Calculated properties

When antifluorite lithium selenide (space group Fm-3m) is calculated with HSE06@PBE, the theoretical smallest direct gap is 4.418 eV.

When LiAg2H6 (space group P321) (biaxial ε∥ = -1.5%, (10-10) plane) is calculated with LDA, the volume is 8 Å³ per atom.

We ran PET-OMAD-S (machine-learned potential) on AuIn2Sn2 (space group I4/mmm) and found that its bulk modulus is 54 GPa.

We ran PBE on Co2NiAl6 (space group P-3m1) and found that its density of states within about 0.2 eV of the Fermi level is 0.613 states/eV per atom.

We ran PBE on B1 lithium chloride (biaxial ε∥ = +0.8%, (110) plane) and found that its mean electron mass is 0.47 electron masses.

We ran r²SCAN on hexagonal diamond silicon (space group P6_3/mmc) (ε = +2.4% along [0001], all other strain components zero) and found that its theoretical smallest direct gap is 1.558 eV. In the lab, unstrained Si (Fd-3m) shows a smallest direct gap of 3.4 eV (298 K, at Γ).

When WMoN2 (space group P-3m1) (-2% biaxial strain in the (11-20) plane) is calculated with PBEsol, the volume is 10 Å³ per atom.

When hafnium germanate (HfGeO4) (space group P-4m2) is calculated with vdW-DF-C09, the mean electron mass is 0.25 electron masses.

We ran MS2 on SnGe2Sb2Te6 (space group R3m) (remark: doubtful: it includes the strain energy of another functional's geometry) and found that its energy of formation is -0.1 eV per atom.

We ran vdW-DF2 on MgHgI4 (space group P-4m2) and found that its hole mass (harmonic mean over directions) is 0.937 m_e.

We ran CHGNet 0.3.0 (machine-learned potential) on Cd4HgSe5 (space group P3m1) (biaxial ε∥ = -1.2%, (0001) plane) and found that its volume is 30 Å³ per atom.

We ran GW (G0W0 from PBE) on HfZrSi2O8 (space group I-4) (+2% [001] uniaxial strain) and found that its theoretical smallest direct gap is 6.603 eV.